Calculated properties

- cuprite Cu2O, pressure: 2 GPa: HSE06 calculated smallest direct gap 2.011 eV; vs experimental value: Cu2O (Pn-3m) at ambient pressure: band gap = 2.17 eV
- Cs1 K1 Te1 (#216): MS2 calculated smallest direct gap 2.631 eV
- scheelite-type HfSiO4 (I41/a), +2.4% biaxial strain in the (110) plane: HSE06 calculated smallest direct gap 6.734 eV
- Ba2 O1 Te1 (#129), [001]–[100] shear strain: +3%: HSE06 calculated smallest direct gap 2.639 eV; vs experimental value: unstrained Ba2 O1 Te1 (P4/nmm): optical gap = 3.0 eV (approximate value)
- rhombohedral BaBiO3, [1-100]–[0001] shear strain: +3.38%: HSE06 (remark: doubtful: the cells may differ in a second way, such as a distortion that only some of them made, so their differences needn't come from the stated change) calculated smallest direct gap 2.075 eV, energy relative to the unstrained cell 1.675 meV/atom, shear stress 1.453 GPa
- Sc3InS6 (R3): LDA calculated smallest direct gap 1.659 eV
- Cs1 H1 Se1 (#107): LDA calculated smallest direct gap 2.237 eV
- O2 Y1 (#12): HSE06 calculated smallest direct gap 6.078 eV